r²SCAN-D4/SMD//B3LYP-D4 with 12 explicit outer waters predicts that the binding of CN⁻ to [Ag(CN)(H<sub>2</sub>O)] in water to give [Ag(CN)<sub>2</sub>]⁻ and H<sub>2</sub>O (ligand, in any protonation state: cyanide) (remark: the same calculation in ωB97M-V/SMD missed its lab check; the method's mean absolute error on like measurements is 1.9 log units) has a log10 of the binding constant at 25 °C of 10.1.

HSE06 ΔSCF on r²SCAN+rVV10 geometries gives a C atom (in CO; bonded to O, and to Ge of the surface) of reacted Mo(CO)6 (split into C5MoO5 (on Ge) and CO (on Ge)) on bare Ge(100), with buckled dimers (p(2×2)) (coverage 0.78 per nm²) (remark: its lab check passed, but had no case like this; other products may be lower; less sure, as electrons probably drifted into a level that the hole pulls down) a core-level C 1s binding energy (from the vacuum level of the adsorbate-free surface, calibrated to one measured line) of 292.02 eV.

r²SCAN+rVV10 predicts that Hf<sub>0.5</sub>Zr<sub>0.5</sub>O<sub>2</sub> in the antipolar Pbca structure with a cation-site Ce doping level of 6.25% (clamped to the polar phase's (111) plane at -1% biaxial strain, in its own lowest orientation, one quasi-random Hf15Zr15Ce2O64 cell) has an effective coordination number of O of 3.4 and a mean bond length of O of 2.141 Å.

CCSD(T)//ωB97X-D3(BJ) gives the gas-phase dissociative ionization e⁻ + AlMe3(PH3) → AlMe2(PH3)⁺ + CH3 + 2 e⁻ (remark: not checked against measurements) a thermochemical threshold energy at 0 K of 8.78 eV.

r²SCAN+rVV10 gives Fe in place of Ti paired with a vacancy of O at the head-to-tail 90° domain wall on (101) in tetragonal PbTiO3 (charge +1, defect at (0.5, 0.5, 0.5) and (1, 0.5, 0.5) of the non-polar parent's cell, one defect per 89 Å² of wall) a shortest bond of Fe (at its best place at the wall) of 1.95 Å, a Bader charge of Fe (at its best place at the wall) of 1.80 e, a magnetic moment of Fe (at its best place at the wall) of 4.02 μB, a shortest bond of Fe (in its preferred domain) of 1.95 Å, a Bader charge of Fe (in its preferred domain) of 1.81 e and a magnetic moment of Fe (in its preferred domain) of 4.02 μB.

DFT (r2SCAN) predicts that the 24 Zn atoms in InGaZnO<sub>4</sub> in the amorphous state (defect-free, quenched sample 1) (remark: such values missed their lab check; a learned potential made the glass) has a mean size of the quadrupole coupling C_Q of ⁶⁷Zn (over all) of 22.4 MHz, a mean size of the quadrupole coupling C_Q of ⁶⁷Zn (over the 17 bonded to 4 O) of 22.0 MHz and a mean size of the quadrupole coupling C_Q of ⁶⁷Zn (over the 6 bonded to 5 O) of 18.7 MHz.

DFT (r2SCAN) predicts that a Ga atom (bonded to 5 O; 3.37 Å from the defect) at interstitial H (charge -1; as a hydroxyl; nearest metals Ga at 2.4 Å, Ga at 2.4 Å, Zn at 2.9 Å, Ga at 2.9 Å and Ga at 3.3 Å) in amorphous GaZnO_x (Ga/Zn = 5/1) (remark: not checked against measurements; a learned potential made the glass; metals trap two of the electrons, and in HSE06 such forms are almost never as stable as charge +1; without the cell's charged background, about 0.2 eV higher per unit of positive charge; with the core hole its sign may differ) has an initial-state Ga 1s binding-energy shift (relative to its element's mean in the defect-free film) of 0.25 eV and an initial-state Ga 1s binding-energy shift (relative to the same atom without the defect) of 0.06 eV.

DFT (LDA) predicts that perovskite-phase SrTiO<sub>3</sub> with Mg occupying 1 of the Sr sites in 8 formula units (stress-free, space group Amm2, pseudocubic axes a ≤ b ≤ c) (remark: not checked against measurements) has a lattice constant a of 3.808 Å, a lattice constant b of 3.875 Å, a lattice constant c of 3.875 Å, a volume per formula unit of 57.19 Å³, a mean bond angle at the anions that join octahedra of 165.5 degrees and a largest deviation of a cell angle from 90° of 0.7 degrees.

PBEsol ΔSCF on r²SCAN+rVV10 geometries predicts that a Hf atom (bonded to 4 O) of gaseous tetraisopropoxohafnium (Hf(OiPr)4) (isolated molecule) (remark: its lab check passed, but lacked some of these elements; less sure for a transition metal in a compound) has a core-level Hf 4f7/2 binding-energy shift (relative to Hf bonded to 4 Cl in gaseous HfCl4) of -2.99 eV.

r²SCAN+rVV10//rev-vdW-DF2 gives the reaction CCN* → CN* + C* on Al-terminated θ-CuAl<sub>2</sub>(001) (remark: not checked against measurements; the surface itself rearranges) a reaction energy (each species adsorbed separately) of 0.87 eV.

ωB97M-V//ωB97X-D3(BJ) gives gaseous WOI (name: iodooxotungsten) (remark: not checked against measurements; probably a little low, as the bonds to iodine come out too short) a vertical electron affinity of 1.89 eV.

rev-vdW-DF2 predicts that H<sub>2</sub>O(ads) on Ru(10-15) with an initial acetylacetonate coverage of 1.8 per nm² (1.69 nm² cell, acac: acetylacetonate) (remark: this method missed its lab check on clean surfaces) has an adsorption energy (negative if bound) of -1.18 eV.